crystal, symmetry, system, functional, remark, result
CuPt2Y, P4/mmm, "neutral Cu-on-Y antisite, 32-site supercell", DFT (LDA), -, electronic density of states near the Fermi level (within about 0.4 eV) 0.224 states/eV per atom
IrBaAs2, -, "slab cut parallel to the (001) plane, with a thickness of about 11 Å, orientation given in the ordered crystal's own axes", DFT-HSE06, -, work function φ 3.4 eV
ordered SnS1.5Se0.25Te0.25, P3m1, "substitutional Ta on the Sn site (site 4 of 4), 1 in every 16 substituted", r²SCAN+D3(BJ), -, lattice parameter along the a axis 3.729 Å; c 24.26 Å; mean distance between the dopant and its 6 nearest neighbours 2.488 Å; volume change per atom -0.364 %
TiZr2Se3Te3, P3m1, "substitutional P on the Se site (site 3 of 3), 1 in every 12 substituted", DFT (LDA), doubtful: it includes the strain energy of another functional's geometry, substitution energy 1.5 eV
FeCr2, Fmmm, -, PBEsol+DMFT, -, largest persistent d-electron local moment in the paramagnet 1.387 μB; highest instantaneous on-site magnetic moment of the d electrons 2.162 μB; quasiparticle mass enhancement 2.850
Cr2NbHf2N5, R3m, "substitutional C on the N site (next to 3 Hf and 3 Nb), 1 in every 20 substituted", DFT-PBEsol, -, electronic density of states near the Fermi level (within about 0.4 eV) 0.401 states/eV per atom; spin polarization ratio near the Fermi energy 14.02 %; net μ_spin per cell 18.2 μB; largest local spin magnetic moment μ_spin 2.139 μB
In2PdZr, Cmcm, -, MS1, -, electronic density of states near the Fermi level (within about 0.2 eV) 0.556 states/eV per atom
Mo3Nb2S7Se3, Cm, -, HSEsol, -, electronic density of states near the Fermi level (within about 0.4 eV) 0.165 states/eV per atom
Ti6C3N2, C2/m, -, DFT-r2SCAN, -, electronic density of states near the Fermi level (within about 0.4 eV) 0.348 states/eV per atom
ZnSiAsP, I212121, -, DFT-PBEsol, -, average distance between As and its 4 nearest neighbours 2.388 Å
Ca2Cu3Zn, P63/mmc, "(10-10) surface, 4.6 Å film", DFT-PBEsol, -, specific surface energy 0.8 J/m2
BaBi3, Pm-3m, "(311) surface, 6.1 Å film", DFT-r2SCAN, -, specific surface energy 0.3 J/m2